DFT results

Ta₄WGa₃C(101̄0) slab in P6₃22 by r²SCAN -> E_vac − EF 4.77 eV
MgCoGa₄ in Pmma by r²SCAN -> magnetization M 0.00 μ_B/atom
NbC₈ in P6/mmm by GGA-PBEsol -> volume 9.1 Å3/atom
TiTaN3 in R-3 by r²SCAN -> B0 267 GPa
MgGa₂GeSb₄ in I4̄2m by r2SCAN+rVV10 -> shear modulus of elasticity 26 GPa, elastic modulus (E) 67 GPa
lithium phosphide (Li₃P) in P6₃/mmc by r2SCAN+rVV10 -> volume 13.3 Å3/atom
InSb₃S₆ in C2/m by r²SCAN -> high-frequency dielectric constant 12.54
TaNbO2 in R-3m by Meep, on r2SCAN -> dense-line contrast of the mask 96.7 %, mask ΔBF between two pitches 6.2 nm
TiPdPb in Fmm2 by r²SCAN -> shear modulus of elasticity 37 GPa, elastic modulus (E) 100 GPa
anatase titanium dioxide in I4₁/amd by r2SCAN+U -> shear modulus of elasticity 62 GPa, elastic modulus (E) 170 GPa [experimental value: TiO2 (phase not stated): shear modulus 111.5 GPa (ceramic, pore-free); TiO2 (rutile, P42/mnm): Young's modulus 283 GPa (ceramic)]
Zr4S5 in C2/m, (001) surface by r²SCAN -> E_surf 0.53 J m-2
MnCd₂In₄Pb₂ in C2/m, wavelength: 633, thickness: 10 by r²SCAN -> mean absorption cross section per unit volume of a small sphere in water at wavelengths from 400 to 700 nm 9.2 μm² per μm³, mean absorption cross section per unit volume of a small sphere in water at wavelengths from 700 to 1350 nm 2.0 μm² per μm³, average interband ε2 from 800 to 2500 nm 82.6
YCu in Pm3̄m by r2SCAN+rVV10, from the optical spectrum -> intraband plasma frequency 5.40 eV
β-Ge3N4 in P63/m, (10-10) surface by r²SCAN (remark: may be polar) -> E_surf 1.76 J m-2
YBi15O24 in Pm by r²SCAN -> magnetization M 0.00 μ_B/atom
Mg6TiO8 in Fm-3m, (211) surface by r²SCAN -> E_surf 2.05 J m-2
MgBe4Se5 in P21 by r2SCAN+rVV10 -> ΔEf -1.01 eV per atom
Ag₂WSe₄ in I4̄2m by r2SCAN+rVV10 -> ΔEf -0.23 eV per atom
TiGeSi in Cmcm by r²SCAN -> r2SCAN resistivity of a square wire of width 8 nm at 300 K, including any spin-orbit correction 35.2 μΩ·cm, electron transport relaxation time τtr at 300 K (Drude model, r2SCAN, incl. any SOC correction) 25.8 fs, r2SCAN Ziman electron-phonon resistivity at 77 K, SOC-corrected where applicable 1.68 μΩ·cm, bare plasma frequency from the r2SCAN functional, after any correction for spin-orbit effects 3.04 eV, (1/ρ)(dρ/dT) of the phonon-limited resistivity at 300 K in r2SCAN with any SOC correction 0.413 % per K, resistivity anisotropy ρ_max/ρ_min 3.24
PtSnS in Pca2₁ by r2SCAN+rVV10 -> volume 19.3 Å3/atom
Sr₄Bi₂Te(112) slab in I4̄2d by r2SCAN+rVV10 (remark: may be polar) -> E_surf 0.68 J m-2
InNb₄O₅F in P4/mmm by r²SCAN -> shear modulus of elasticity 86 GPa, elastic modulus (E) 219 GPa
magnesium arsenide (Mg₃As₂) in Fdd2, carriers: both by HSE -> smallest principal electron effective mass (HSE06) 0.30 m₀, me* (HSE06, heaviest direction) 0.90 m₀, assured DOS mass md* for electrons from HSE06 0.45 m₀, electron complexity factor (HSE06) 1.1, assured electron complexity factor (HSE06) 1.1, smallest HSE06-calculated vertical energy difference between the electron band and the next band near the CB edge 0.23 eV
AcCdPO in P4/nmm, temperature: 300 by HSE -> κL along the highest-κL direction (BTE, HSE06, 300 K) 8.74 W/mK, isotopically pure mean κL at 300 K (HSE06, BTE) 6.73 W/mK, four-phonon scattering fraction for heat-carrying phonons at 300 K (BTE, HSE06) 9.2 %, phonon mean free path at 50% cumulative lattice thermal conductivity at 300 K (BTE, HSE06) 27.8 nm, κph(300 K) along a from HSE06 Boltzmann transport calculations 8.74 W/mK, BTE-calculated LTC along the b axis at 300 K using HSE06 8.74 W/mK
HfZrVTe₂ in I4mm by r2SCAN+D4 -> site magnetic moment (max.) 1.85 Bohr magnetons, net magnetization 0.00 T, absolute spin polarisation at the Fermi level 0.00 %, lowest energy among non-FM spin configurations, referenced to FM -11.2 meV per magnetic atom
Be₂Si₂C₃ in I4̄m2 by HSE -> magnetization M 0.00 μ_B/atom
ZnTi₃N₂ in P6₃/mmc by r²SCAN -> r2SCAN resistivity of a square wire of width 8 nm at 300 K, including any spin-orbit correction 75.6 μΩ·cm, electron transport relaxation time τtr at 300 K (Drude model, r2SCAN, incl. any SOC correction) 14.6 fs, r2SCAN Ziman electron-phonon resistivity at 77 K, SOC-corrected where applicable 5.59 μΩ·cm, bare plasma frequency from the r2SCAN functional, after any correction for spin-orbit effects 2.59 eV, (1/ρ)(dρ/dT) of the phonon-limited resistivity at 300 K in r2SCAN with any SOC correction 0.418 % per K, resistivity anisotropy ρ_max/ρ_min 1.16
Y4Al4O11 in P1 by DD-RSH-CAM with spin-orbit coupling -> computed electronic band gap 3.43 eV
tetragonal Pt₃Al in P4/mbm by r²SCAN -> volume 14.7 Å3/atom
RaSiO₃ in P1̄ by r²SCAN -> magnetization M 0.00 μ_B/atom
HgGaAlSiAs₄ in I4̄, wavelength: 940, thickness: 600, diameter: 5, bias: 1.2, gap: HSE06, bands: hse06 by AMSET (on HSE06's bands) -> electron mobility in the photodiode 2198.2 cm² V⁻¹ s⁻¹, hole mobility in the photodiode 224.6 cm² V⁻¹ s⁻¹
Hf₃Si₂ in P4/mbm by r²SCAN -> volume 17.9 Å3/atom